DFT results

| Crystal | Space group | System | Theory | Acoustic phonons' share of the electrons' resistance, to the nearest 5% [%] | Electrons' density-of-states mass on HSE06's bands [mₑ] |
|---|---|---|---|---|---|
| gallium selenide (GaSe) | P-3m1 | carriers: electrons | PBEsol, with HSE06's band energies | 10 | 0.15 |
| rutile germania | P42/mnm | carriers: electrons | PBEsol, with HSE06's band energies | 5 | 0.28 |
| NaNbS2 | P63/mmc | carriers: electrons | PBEsol, with HSE06's band energies | 10 | 2.00 |
| thallium lanthanum cadmium selenide TlLaCd2Se4 | P-3m1 | carriers: electrons | PBEsol, with HSE06's band energies | 0.0 | 0.18 |